ωB97M-V//ωB97X-D3(BJ) gives the gas-phase ion-pair formation e⁻ + SnEt3 → SnEt2⁻ + C2H5⁺ + e⁻ (remark: not checked against measurements) a thermochemical threshold at 0 K of 8.72 eV.

ωB97M-V//ωB97X-D3(BJ) predicts that the gas-phase dissociative ionization e⁻ + HfCp2H2 → HfCpH2 + Cp⁺ + 2 e⁻ (remark: not checked against measurements) has a thermochemical threshold at 0 K of 13.23 eV.

r2SCAN-D4//ωB97X-D3(BJ) gives the gas-phase dissociative electron attachment e⁻ + RhCp(cod) → Rh(cod)⁻ + Cp (cod: 1,5-cyclooctadiene) (remark: not checked against measurements; a ground state's spin is unsure) a thermochemical threshold at 0 K of 3.79 eV.

PBE0-D3(BJ)//ωB97X-D3(BJ) gives the gas-phase ion-pair formation e⁻ + LaCl2(OiPr) → LaCl(OiPr)⁺ + Cl⁻ + e⁻ (remark: not checked against measurements) a thermochemical threshold at 0 K of 6.92 eV.

r2SCAN-D4//ωB97X-D3(BJ) gives the dissociative attachment process e + GeH3(OH) → H + GeH2(OH)⁻ in the gas phase (remark: not checked against measurements) a thermochemical threshold at 0 K of 1.77 eV.

ωB97M-V//ωB97X-D3(BJ) predicts that the gas-phase dissociative ionization e⁻ + Ta(NMe2)5 → Ta(NMe2)4⁺ + NMe2 + 2 e⁻ (remark: not checked against measurements) has a thermochemical threshold at 0 K of 7.25 eV.

B2GP-PLYP-D3(BJ)//ωB97X-D3(BJ) gives the gas-phase dissociative electron attachment e⁻ + SnMe2(tBu) → SnMe(tBu) + CH3⁻ (remark: not checked against measurements) a thermochemical threshold at 0 K of 1.70 eV.

ωB97M-V//ωB97X-D3(BJ) predicts that the gas-phase dissociative electron attachment e⁻ + GeO → Ge + O⁻ (remark: not checked against measurements; an atom's spin-orbit lowering may be too small) has a thermochemical threshold at 0 K of 5.16 eV.

PBE0-D3(BJ)//ωB97X-D3(BJ) predicts that the gas-phase ion-pair formation e⁻ + CF3CH=CF2 → CF3CCF2⁺ (rearranged) + H⁻ + e⁻ (parent molecule: 1,1,3,3,3-pentafluoropropene) (remark: not checked against measurements) has a thermochemical threshold at 0 K of 11.94 eV.

PBE0-D3(BJ)//ωB97X-D3(BJ) predicts that the gas-phase dissociative electron attachment e⁻ + PtO(OH)2 → PtO(OH) + OH⁻ (remark: not checked against measurements) has a thermochemical threshold at 0 K of 0.63 eV.

ωB97M-V//ωB97X-D3(BJ) predicts that the gas-phase ion-pair formation e⁻ + nBuSH → nPr⁺ (rearranged) + CH2SH⁻ + e⁻ (parent molecule: 1-butanethiol) (remark: not checked against measurements) has a thermochemical threshold at 0 K of 10.03 eV.

r2SCAN-D4//ωB97X-D3(BJ) predicts that the dissociative attachment process e + SnH3Cl → Cl + SnH3⁻ in the gas phase (remark: not checked against measurements) has a thermochemical threshold at 0 K of 2.07 eV.

r2SCAN-D4//ωB97X-D3(BJ) predicts that electron-impact cracking of TaH2F gas to TaHF⁺ + H + 2e⁻ (remark: not checked against measurements) has a thermochemical threshold at 0 K of 10.84 eV.

PBE0-D3(BJ)//ωB97X-D3(BJ) gives e + W(CO)2(NH3) → NH3 + W(CO)2+ + 2e (dissociative ionization, gas phase) (remark: not checked against measurements; a ground state's spin is unsure) a thermochemical threshold at 0 K of 8.86 eV.

ωB97M-V//ωB97X-D3(BJ) gives the gas-phase dissociative electron attachment e⁻ + TiF4(OMe2) → TiF3(OMe2)⁻ (as loosely held pieces) + F (remark: not checked against measurements; a ground state's spin is unsure) a thermochemical threshold at 0 K of 4.92 eV.

CCSD(T)//ωB97X-D3(BJ) gives the gas-phase dissociative ionization e⁻ + SnH2(OMe) → SnH2 + OCH3⁺ (rearranged) + 2 e⁻ (remark: not checked against measurements) a thermochemical threshold at 0 K of 9.35 eV.